With r²SCAN, we obtain for Li2PtGe2Si (space group Cmcm, #63) a D_calc of 6.73 g/cm^3, an energy above the lowest-energy combination of other phases of 79 meV per atom, an energy of cohesion of 3.97 eV per atom and a Fermi-level density of states of 0.11 per eV per atom.